| compound | symmetry | case | functional | remark | energy of substitution [eV] |
|---|---|---|---|---|---|
| Ag2Cu | P-3m1 | Cd substituting for Ag (site 1 of 3), 1 in 24 | N12 | doubtful: it includes the strain energy of another functional's geometry | -0.2 |
| As2CoRuSr | I-4m2 | substitutional barium on the strontium site, site fraction 1/5 | r2SCAN+SOC | - | -0.1 |
| Cd2Zn4STe5 | P1 | Al substituting for Zn (site 2 of 4), 1 in 8 | HSE06 | doubtful: it includes the strain energy of another functional's geometry | 1.4 |
| Co2Sn13 | P-1 | Ge substituting for Sn (site 1 of 7), 1 in 26 | r2SCAN | - | 0.0 |
| Co3Ti4W | P4/mmm | substitutional zirconium on the titanium site (next to 4 Co, 6 Ti and 4 W), site fraction 1/16 | HSE06 | - | 0.7 |
| In4N3P | P3m1 | substitutional cadmium on the indium site (site 2 of 4), site fraction 1/16 | r2SCAN+SOC | doubtful: it includes the strain energy of another functional's geometry | 0.9 |
| GaIr4TiZn2 | P4/mmm | substitutional magnesium on the titanium site, site fraction 1/4 | vdW-DF2 | - | 1.3 |
| ordered HfS0.25Se0.75Te | Pm | substitutional scandium on the hafnium site (site 3 of 4), site fraction 1/8 | rVV10 | - | -0.5 |